{"compound": "Cu substituting for Al at the coincidence interface of Al3Sc(111) with N-terminated wurtzite AlN(000-1)", "system": "one solute atom per 1.16 nm², matched at 4:13 surface cells, rotated by 13.9°, AlN strained by 3.2% and 3.2%", "method": "RPBE", "remark": "not checked against measurements; an idealized interface, with no sites tried inside the AlN", "segregation energy at the most stable site, relative to a substitutional site in bulk Al3Sc (negative = favorable segregation) [eV]": -0.08}
{"compound": "Co occupying Al sites at the coincidence-lattice interface of Al3Sc(111) against N-terminated TaN(0001) (WC structure)", "system": "substituting on the most open Al site, one solute atom per 0.87 nm², matched at 1:4 surface cells, rotated by 0°, TaN strained by -1.6% and -1.6%", "method": "r2SCAN meta-GGA", "remark": "not checked against measurements; an idealized interface, with no sites tried inside the TaN", "segregation energy relative to a substitutional site in bulk Al3Sc (negative = favorable segregation) [eV]": -0.07}
{"compound": "Co incorporated on an interfacial Al lattice site in a commensurate Al3Sc(111)/Ti(0001) heterostructure", "system": "one solute atom per 0.87 nm², matched at 1:4 surface cells, rotated by 0°, Ti strained by -1.6% and -1.6%", "method": "DFT (PBEsol)", "remark": "not checked against measurements; an idealized interface, with no sites tried inside the Ti", "segregation energy at the most stable site, relative to a substitutional site in bulk Al3Sc (negative = favorable segregation) [eV]": 0.28}